Calculations on K2S(111) on AgScO2(01-12) with r2SCAN+rVV10 with HSE06 band edges yield a valence offset (film less substrate) of 0.581 eV and a conduction offset (film less substrate) of 0.414 eV.
Calculations on Na2O(111) on Li2S(111) with r2SCAN+rVV10 with HSE06 band edges yield a valence offset (film less substrate) of 0.00617 eV and a conduction offset (film less substrate) of -0.727 eV.
With r2SCAN+rVV10 with HSE06 band edges, we obtain for KMgF3(110) on Y2Ti2O7(110) a valence offset (film less substrate) of -2.62 eV and a conduction offset (film less substrate) of 2.68 eV.
With r2SCAN+rVV10 with HSE06 band edges, we obtain for CaO2H2(0001) on CaZn2As2(0001) a valence offset (film less substrate) of -3.53 eV and a conduction offset (film less substrate) of 1.40 eV.
Calculations on InGaSb2(100) [zincblende (110)] on GaSb(110) with r2SCAN+rVV10 with HSE06 band edges yield a valence offset (film less substrate) of 0.0979 eV and a conduction offset (film less substrate) of -0.404 eV.
Calculations on hexagonal CdS(10-10) on trigonal La2O3(01-11) with r2SCAN+rVV10 with HSE06 band edges yield a valence offset (film less substrate) of 0.719 eV and a conduction offset (film less substrate) of -2.36 eV.
With r2SCAN+rVV10 with HSE06 band edges, we obtain for MoO3(100) on ScF3(110) a valence offset (film less substrate) of 1.78 eV and a conduction offset (film less substrate) of -3.80 eV.
Calculations on TiS2(0001) on HfSiO4(100) with r2SCAN+rVV10 with HSE06 band edges yield a valence offset (film less substrate) of 2.74 eV and a conduction offset (film less substrate) of -3.94 eV.
Calculations on I41/amd TiO2(112) on I41/a CaWO4(001) with r2SCAN+rVV10 with HSE06 band edges yield a valence offset (film less substrate) of 0.859 eV and a conduction offset (film less substrate) of -1.13 eV.
Calculations on Si(111) on ScAl3N4(010) [wurtzite (11-20)] with r2SCAN+rVV10 with HSE06 band edges yield a valence offset (film less substrate) of 2.71 eV and a conduction offset (film less substrate) of -1.22 eV.
With r2SCAN+rVV10 with HSE06 band edges, we obtain for Pna21 MgGeN2(010) on Cm ScAl3N4(010) [wurtzite (11-20)] a valence offset (film less substrate) of 0.0398 eV and a conduction offset (film less substrate) of -0.834 eV.
With r2SCAN+rVV10 with HSE06 band edges, we obtain for MoO3(100) on ZnGa2O4(100) a valence offset (film less substrate) of -0.163 eV and a conduction offset (film less substrate) of -1.38 eV.
Calculations on YAlO3(100) on YFeO3(100) with r2SCAN+rVV10 with HSE06 band edges yield a valence offset (film less substrate) of -0.835 eV and a conduction offset (film less substrate) of 2.89 eV.
Calculations on Fm-3m NaCl(100) on I-4 ZnIn2Se4(100) with r2SCAN+rVV10 with HSE06 band edges yield a valence offset (film less substrate) of -0.875 eV and a conduction offset (film less substrate) of 3.99 eV.
Calculations on hexagonal Si3N4(10-10) on SrGeTeO6(11-22) with r2SCAN+rVV10 with HSE06 band edges yield a valence offset (film less substrate) of 2.47 eV and a conduction offset (film less substrate) of 3.01 eV.
With r2SCAN+rVV10 with HSE06 band edges, we obtain for CaS(100) on NaInSe2(10-14) a valence offset (film less substrate) of -0.748 eV and a conduction offset (film less substrate) of 0.866 eV.
With r2SCAN+rVV10 with HSE06 band edges, we obtain for KCl(100) on AuI(001) a valence offset (film less substrate) of -2.09 eV and a conduction offset (film less substrate) of 2.40 eV.
Calculations on Fm-3m NaCl(100) on C2/m Al2O3(100) with r2SCAN+rVV10 with HSE06 band edges yield a valence offset (film less substrate) of 0.0338 eV and a conduction offset (film less substrate) of 0.0811 eV.
Calculations on F-43m AlP(110) on P-4m2 Si3Ge(112) [diamond structure (110)] with r2SCAN+rVV10 with HSE06 band edges yield a valence offset (film less substrate) of -1.42 eV and a conduction offset (film less substrate) of 0.0187 eV.
Calculations on t-HfO2(101) on InSe(0001) (P63/mmc) with r2SCAN+rVV10 with HSE06 band edges yield a valence offset (film less substrate) of -2.16 eV and a conduction offset (film less substrate) of 3.03 eV.
With r2SCAN+rVV10 with HSE06 band edges, we obtain for Bi2O2Se(103) on Bi2TeO6(111) a valence offset (film less substrate) of 1.64 eV and a conduction offset (film less substrate) of -0.375 eV.
With r2SCAN+rVV10 with HSE06 band edges, we obtain for CdBr2(0001) [4H polytype] on La2O2S(0001) a valence offset (film less substrate) of -2.47 eV and a conduction offset (film less substrate) of -2.66 eV.
Calculations on Pnma Sr2Si(100) on F-43m BeSe(110) with r2SCAN+rVV10 with HSE06 band edges yield a valence offset (film less substrate) of 2.58 eV and a conduction offset (film less substrate) of 0.0397 eV.
With r2SCAN+rVV10 with HSE06 band edges, we obtain for MgBr2(0001) on As2S3(010) a valence offset (film less substrate) of -1.59 eV and a conduction offset (film less substrate) of 1.17 eV.
Calculations on GaPO4(0001) on AlPO4(0001) with r2SCAN+rVV10 with HSE06 band edges yield a valence offset (film less substrate) of -0.0959 eV and a conduction offset (film less substrate) of -1.22 eV.
Calculations on Pm-3m RbCaF3(100) on Pnna GeAsSe(001) with r2SCAN+rVV10 with HSE06 band edges yield a valence offset (film less substrate) of -2.51 eV and a conduction offset (film less substrate) of 3.93 eV.
With r2SCAN+rVV10 with HSE06 band edges, we obtain for BaF2(111) on CaWO4(001) a valence offset (film less substrate) of -1.45 eV and a conduction offset (film less substrate) of 1.80 eV.
Calculations on Pnnm RuAs2(010) on Pm-3m K3AuO(110) with r2SCAN+rVV10 with HSE06 band edges yield a valence offset (film less substrate) of -0.429 eV and a conduction offset (film less substrate) of -0.838 eV.
With r2SCAN+rVV10 with HSE06 band edges, we obtain for P-3m1 MgO2H2(0001) on P-3m1 CaMg2Sb2(0001) a valence offset (film less substrate) of -4.66 eV and a conduction offset (film less substrate) of 0.713 eV.
Calculations on monoclinic Al2O3(100) on AlP(110) with r2SCAN+rVV10 with HSE06 band edges yield a valence offset (film less substrate) of -2.69 eV and a conduction offset (film less substrate) of 1.69 eV.
With r2SCAN+rVV10 with HSE06 band edges, we obtain for CaZrO3(010) on SrBi2Ta2O9(100) a valence offset (film less substrate) of -0.310 eV and a conduction offset (film less substrate) of 1.59 eV.
Calculations on Fd-3m MgAl2O4(111) on I41/amd SrCu2O2(100) with r2SCAN+rVV10 with HSE06 band edges yield a valence offset (film less substrate) of -1.55 eV and a conduction offset (film less substrate) of 2.63 eV.